[r²SCAN+rVV10] bare NiAl(110), inhibitor layer of aniline (bound by aniline → C6H6N* + ½ H2), 0.92 nm² cell, 1.1 molecules per nm²: average N-Ni bond length to the surface = 2.08 Å, average N-Al bond length to the surface = 1.93 Å, average Bader partial charge of the largest surface-bound fragment of a molecule = -0.71 e, change in the cell's dipole moment from the uninhibited surface (positive if its positive end points outward) = 0.36 e Å
[ωB97X-D3(BJ)] gaseous Te(CF3)Cl⁻, doublet, anion of: chloro(trifluoromethyl)tellurium: q_Hirshfeld(Te) = -0.13 e, q_Hirshfeld(CF3) = -0.33 e, q_Hirshfeld(Cl) = -0.54 e, Hirshfeld N_α − N_β for the Te atom = 0.68, sum of Hirshfeld atomic spin populations over the trifluoromethyl ligand = 0.10, Hirshfeld N_α − N_β for the Cl atom = 0.22
[r²SCAN+rVV10] amorphous Al2O3 with 7.2 OH/nm², inhibitor layer of butylamine (bound by BuNH2 + OH* → C4H10N* + H2O), 1.11 nm² surface unit cell, packing density 0.9 molecules/nm² (remark: one patch of a glass that a learned potential made; some protons have moved; the slab has a lower form): highest occupied level of the slab relative to vacuum = -6.05 eV, slab CBM vs. vacuum = -1.65 eV
[r²SCAN + transition-state theory with r²SCAN vibrations] Al3Ti in No. 139, Ti-rich by 0.2 at.%, D0_22 phase (remark: this method missed its lab check on diffusion in compounds; uses lower magnetic states in which it wasn't relaxed; a lower path may exist): activation energy for net-transport (non-tracer) diffusion of whole formula units along the c axis at 300 °C = 3.67 eV, log10 of the mass-transport (not tracer) diffusion coefficient of whole formula units in cm²/s at 100 °C along the c axis = -51.3, log10 of the mass-transport (not tracer) diffusion coefficient of whole formula units in cm²/s at 300 °C along the c axis = -34.0, log10 of the mass-transport (not tracer) diffusion coefficient of whole formula units in cm²/s at 400 °C along the c axis = -29.2, D_0,c(formula unit), net transport, not tracer = 0.02 cm²/s, pressure-derived activation volume V_a of the formula-unit mass-transport diffusivity (non-tracer), along [001] = 1.07 atomic volumes
[ωB97M-V/SMD//B3LYP-D4 with 12 explicit outer waters plus a DLPNO-CCSD(T) correction found without them] the aqueous equilibrium CH3N4⁺ ⇌ CH2N4 + H⁺, ligand, in any protonation state: tetrazolate (remark: the method's mean absolute error on like measurements is 1.0 log units): acid ionization constant (pK_a) at 25 °C = -2.3
[ωB97M-V/SMD//B3LYP-D4 with no outer waters] the aqueous conversion of [Fe(C2H5NO2)(OH)(H2O)4]²⁺ (octahedral, sextet, ligand bound by 1 carboxyl O, protonated at amine N) to [Fe(C2H4NO2)(H2O)4]²⁺ (octahedral, sextet, ligand bound by 1 amine N and 1 carboxyl O), balanced by liquid water; ligand, in any protonation state: glycinate (remark: not checked against measurements): ΔG°(25 °C) = 11.4 kJ mol⁻¹
[HSE06 on r²SCAN+rVV10 geometries] polar o-ZrO2 with 3.12% of the cations replaced by Mg and 1.56% of the O sites left vacant as compensation, (111) film, in-plane biaxial strain +1%, a single quasi-random Zr31MgO63 configuration, best (lowest) unconstrained path found for reversing P in 32 f.u.: computed bandgap (at the transition state) = 5.49 eV
[HSE06 (relaxed in HSE06)] interstitial H in amorphous In-Ga-Zn oxide (In:Ga:Zn = 2:3:1), 174-atom sample no. 4 (remark: a learned potential made the glass; the activation energy is too high, to judge by measurements): percolation threshold energy for long-range hopping above the most stable site, charge state +1 = 1.35 eV
[harmonic transition-state theory on r²SCAN+rVV10//rev-vdW-DF2] reaction CHC(O)CH2O* + O* → CHC(O)CHO* + OH* on the Cu(111) surface (remark: the same calculation in rev-vdW-DF2 missed its lab check on barriers): lg(k_f/s⁻¹) at 200 °C, site-normalised, unit coverages = -0.1, lg(k_f/s⁻¹) at 300 °C, site-normalised, unit coverages = 2.3, lg(k_f/s⁻¹) at 400 °C, site-normalised, unit coverages = 3.9, log10 of the reverse reaction rate per site in s⁻¹ at unit coverages and 300 °C = -0.6
[r²SCAN+rVV10] a free-standing (011) film of 8 cation layers cut from polar orthorhombic (Pca21) HfO2, polar axis c, with 1 HCl taken up on each face per 37 Å² cell (remark: not checked against measurements; it may have no barrier to the lower form; only metastable): effective coordination number (ECoN) of cation layer 1 from the positive polar face = 5.8, effective coordination number (ECoN) of cation layer 2 from the positive polar face = 6.9, effective coordination number (ECoN) of cation layer 3 from the positive polar face = 6.4, effective coordination number (ECoN) of cation layer 4 from the positive polar face = 6.5, effective coordination number (ECoN) of cation layer 5 from the positive polar face = 6.4, effective coordination number (ECoN) of cation layer 6 from the positive polar face = 6.6
[HSE06 ΔSCF on r²SCAN+rVV10 geometries] GaN(0001) with 75% OH and 25% H2O on the top-layer Ga sites, O atom (in ClMoO2; bonded to Mo; accepting an H bond from O; one of 2 alike) of the adsorbed product of the step O-H* + MoO2Cl2 → O-MoO2Cl* + HCl, surface coverage 0.95 nm⁻² (remark: its lab check passed, but had no case like this; the slab has an unscreened polarization field; the surface is metastable, as it has a lower form; the slab's own field lowers the top's lines by roughly 0.2 eV against the substrate's; the product may have lower forms): E_B(O 1s) (adsorbate-free surface E_vac = 0, calibrated to one experimental line) = 535.01 eV
[HSE06 + Boltzmann transport with a constant mean free path] Hf3AlN in Cmcm, r2SCAN structure, axes a < c < b (remark: not checked against measurements): transverse ordinary magnetoresistance Δρ/ρ_0 (three-axis mean, B × mean free path = 100 T·nm) = 1.7 %, transverse ordinary magnetoresistance Δρ/ρ_0 (three-axis mean, B × mean free path = 1000 T·nm) = 52 %, three-axis-averaged longitudinal orbital magnetoresistance at Bλ = 100 T·nm = 0.69 %, three-axis-averaged longitudinal orbital magnetoresistance at Bλ = 1000 T·nm = 18 %